DFT results

r2SCAN run on Y23Al8RhO48 (P1) finished: volume = 13 Å³ per atom